DFT results

Within r2SCAN meta-GGA, B at the Σ9 symmetric tilt grain boundary with [11̄0] tilt axis and (221) habit plane in fcc Rh (most stable solute configuration, Γ = 1/0.87 atoms/nm²) is found to have a smallest B-Rh spacing around the B solute of 2.09 Å, a QTAIM charge of the B solute of 0.17 e and a Voronoi polyhedral volume of the B solute atom of 10.0 Å^3.